Computed values

## gas-phase allyl/hydride exchange between CpMo(CO)2(C3H5) and AlH(CH3)2, forming CpMo(CO)2H and Al(CH2CHCH2)(CH3)2
transition-state theory with Eckart tunneling on ωB97M-V//ωB97X-D3(BJ) results
remark: not checked against measurements
log10 of the reaction probability per collision (100 °C, high-pressure limit): -16.7
log10 of the reaction probability per collision (200 °C, high-pressure limit): -14.2
log10 of the reaction probability per collision (300 °C, high-pressure limit): -12.7
log10 of the reaction probability per collision (400 °C, high-pressure limit): -11.7

## gas-phase protolysis Ru(CH3)Cp(CO)2 + CH3OH → Ru(CH3O)(CH3)(CO)2 + CpH
transition-state theory with Eckart tunneling on ωB97M-V//ωB97X-D3(BJ) results
remark: this method missed its lab check on rates
log10 of the reaction probability per collision (100 °C, high-pressure limit): -25.1
log10 of the reaction probability per collision (200 °C, high-pressure limit): -20.7
log10 of the reaction probability per collision (300 °C, high-pressure limit): -17.9
log10 of the reaction probability per collision (400 °C, high-pressure limit): -16.0